Simulation summary

formula	symmetry	case	theory	shear modulus [GPa]	Young's modulus of elasticity [GPa]
trigonal Co₃Ni₇Si₂	#164	-	r2SCAN	97	254
cubic Cs₂AgGaF₆	#225	-	r²SCAN+rVV10	18	48
MgSnF6	R-3	-	r²SCAN+rVV10	34	74
hexagonal TiCoGe	#189	-	r2SCAN	87	222
orthorhombic indium oxide fluoride	#70	-	PBE	56	148
tetragonal LaRu₂As₂	#139	without spin polarization	r2SCAN	56	144
GdPdHg	P-62m	-	r2SCAN	25	68
K2Sr2W3O12	P1	-	r2SCAN	11.5	30
rhombohedral V₃Re₂Ru₂Al	#166	-	r2SCAN	145	369
ScAuAl	Pnma	no spin	r2SCAN	49	129
GdRe2Si2	I4/mmm	-	r2SCAN	42	117
cubic SrEu₃O₄	#221	-	r2SCAN	65	160